Simulation summary

At the r²SCAN level, an O vacancy with added H and F near the interface of GeO2 on Ge(001) (within non-crystalline GeO₂, 0.4 Å from interface no. 1) (remark: one site in one model; not checked against measurements) shows a passivation reaction energy (negative if exothermic) exchanging atoms with H₂ molecules and F₂ molecules at a Fermi level at mid-gap of Ge of -4.07 eV and a passivation reaction energy (negative if exothermic) from HF (Fermi level at mid-gap of Ge) of -1.25 eV.